According to DFT (r2SCAN), Ca3Sr(111) surface (space group Pm-3m, No. 221) (12.9 Å thin film) has a work function of 2.96 eV.
At the DFT (PBEsol) level, CoNiAs2(11-20) surface (space group P-3m1, No. 164) (9.0 Å thin film) shows a work function of 5.04 eV.
At the DFT (PBEsol) level, Ni2InSb(100) surface (space group Pmn2_1, No. 31) (5.7 Å thin film) shows a work function of 4.60 eV.
According to DFT (PBEsol), TiSi(010) surface (space group Cmmm, No. 65) (16.8 Å thin film) has a work function of 3.39 eV.
At the DFT (PBE) level, Zr3CN2(010) surface (space group Immm, No. 71) (4.6 Å thin film) shows a work function of 2.42 eV.
At the PBEsol+D3 level, a 2D sheet of CuGaI4 (space group C2/m, No. 12) (1L) shows a work function of 5.00 eV.
At the DFT (r2SCAN) level, LiSr2Ge3(010) surface (space group Pnnm, No. 58) (11.7 Å thin film) shows a work function of 2.41 eV.
According to DFT (PBEsol), MoSi3C4(11-20) surface (space group P3m1, No. 156) (7.7 Å thin film) has a work function of 4.77 eV.
According to DFT (PBE), PtNiGe2(010) surface (space group P2_1/m, No. 11) (7.2 Å thin film) has a work function of 4.65 eV.
According to DFT (PBE), the (11-20) surface of MoSiC2 (space group R3m) (4.7 Å film) has a work function of 4.65 eV.
According to PBE+D3(BJ), a 2D sheet of NbS2 (space group P6_3/mmc, No. 194) (5-layer) has a work function of 6.14 eV.
At the DFT (PBE) level, a neutral Te-on-P antisite (next to 4 Ti and 2 Zr) in a sheet of TiZrPTe2 (20-atom cell) shows a work function of 4.94 eV.
According to DFT (PBEsol), TiNbO4(010) surface (space group Cmmm, No. 65) (10.2 Å thin film) has a work function of 4.34 eV.
At the DFT (r2SCAN) level, the (010) surface of WRuO4 (space group Cmmm) (10.2 Å film) shows a work function of 5.24 eV.
According to DFT (PBEsol), a thin (10-10)-oriented layer of PdTe2 (approximately 10 Å thick, with S on the outermost Te sites) has a work function of 5.49 eV.
According to DFT (PBE), Li2IrGa(110) surface (space group F-43m, No. 216) (8.4 Å thin film) has a work function of 3.63 eV.